Computed values

crystal; symmetry; system; method; result
MnSnBr6; R-3; -; PBEsol+DMFT; "highest long-lived on-site d-electron moment in the paramagnetic (PM) phase 4.828 μ_B; largest equal-time local magnetic moment of any d shell 4.846 μ_B"
L12 Ni3Co; Pm-3m; +2.4% biaxial strain in the (001) plane; PBEsol+DMFT; "highest long-lived on-site d-electron moment in the paramagnetic (PM) phase 1.450 μ_B; largest equal-time local magnetic moment of any d shell 1.810 μ_B; quasiparticle mass enhancement 3.127"
Ti2Co; I4/mmm; at 2 GPa; PBEsol+DMFT; "highest long-lived on-site d-electron moment in the paramagnetic (PM) phase 0.322 μ_B; largest equal-time local magnetic moment of any d shell 1.650 μ_B; quasiparticle mass enhancement 1.421"
Nb2ZnC; P6_3/mmc; -; PBEsol+DMFT; "highest long-lived on-site d-electron moment in the paramagnetic (PM) phase 0.054 μ_B; largest equal-time local magnetic moment of any d shell 1.708 μ_B; quasiparticle mass enhancement 1.090"
TaMoInC; P-3m1; -; PBEsol+DMFT; "highest long-lived on-site d-electron moment in the paramagnetic (PM) phase 0.096 μ_B; largest equal-time local magnetic moment of any d shell 1.753 μ_B; quasiparticle mass enhancement 1.053"
Ag2TiSe3; Imm2; -; PBEsol+DMFT; "highest long-lived on-site d-electron moment in the paramagnetic (PM) phase 0.035 μ_B; largest equal-time local magnetic moment of any d shell 1.500 μ_B"
Na2NiZnO4; P2/m; +1.2% uniaxial strain along [100]; PBEsol+DMFT; "highest long-lived on-site d-electron moment in the paramagnetic (PM) phase 0.285 μ_B; largest equal-time local magnetic moment of any d shell 1.218 μ_B; quasiparticle mass enhancement 1.241"
YFe2Zn; R3m; -; PBEsol+DMFT; "highest long-lived on-site d-electron moment in the paramagnetic (PM) phase 0.960 μ_B; largest equal-time local magnetic moment of any d shell 1.962 μ_B; quasiparticle mass enhancement 2.184"
YTiF6; Fm-3m; -; PBEsol+DMFT; "highest long-lived on-site d-electron moment in the paramagnetic (PM) phase 0.976 μ_B; largest equal-time local magnetic moment of any d shell 1.206 μ_B"
niobium monosulfide (NbS); P-6m2; -1% biaxial strain in the (10-10) plane; PBEsol+DMFT; "highest long-lived on-site d-electron moment in the paramagnetic (PM) phase 0.124 μ_B; largest equal-time local magnetic moment of any d shell 1.716 μ_B; quasiparticle mass enhancement 1.115"
FeV; Pm-3m; -; PBEsol+DMFT; "highest long-lived on-site d-electron moment in the paramagnetic (PM) phase 0.966 μ_B; largest equal-time local magnetic moment of any d shell 1.948 μ_B; quasiparticle mass enhancement 2.250"
Rb2PdH6; Fm-3m; at 3 GPa; PBEsol+DMFT; "highest long-lived on-site d-electron moment in the paramagnetic (PM) phase 0.026 μ_B; largest equal-time local magnetic moment of any d shell 0.838 μ_B"
MoSi2-type FeAl2; I4/mmm; -; PBEsol+DMFT; "highest long-lived on-site d-electron moment in the paramagnetic (PM) phase 0.068 μ_B; largest equal-time local magnetic moment of any d shell 1.587 μ_B; quasiparticle mass enhancement 1.308"
KSrRhF6; P312; -; PBEsol+DMFT; "highest long-lived on-site d-electron moment in the paramagnetic (PM) phase 0.016 μ_B; largest equal-time local magnetic moment of any d shell 0.782 μ_B"
palladium monogermanide (PdGe); P2_13; at 15 GPa; PBEsol+DMFT; "highest long-lived on-site d-electron moment in the paramagnetic (PM) phase 0.002 μ_B; largest equal-time local magnetic moment of any d shell 0.757 μ_B; quasiparticle mass enhancement 1.014"
MnO; Cmc21; -1% biaxial strain in the (001) plane; PBEsol+DMFT; "highest long-lived on-site d-electron moment in the paramagnetic (PM) phase 4.814 μ_B; largest equal-time local magnetic moment of any d shell 4.832 μ_B"